{"formula": "monoclinic HfO₂", "case": "(Vac_Hf + W_Hf) complex, charge -1, spin 1/2, about C1 symmetry, nucleus: O with 2 Hf at 2.11 to 2.22 Å, with the most spin", "xc": "PBEsol on HSE06 geometries", "remark": "this charge is never the stable one", "¹⁷O hyperfine coupling (Axx + Ayy + Azz)/3 [MHz]": -24.1, "A_dip(¹⁷O) (A∥ = A_iso + 2A_dip) [MHz]": -106, "quadrupolar coupling constant χ of oxygen-17 [MHz]": -12.0, "Voronoi spin population of the atom [electrons]": 0.735}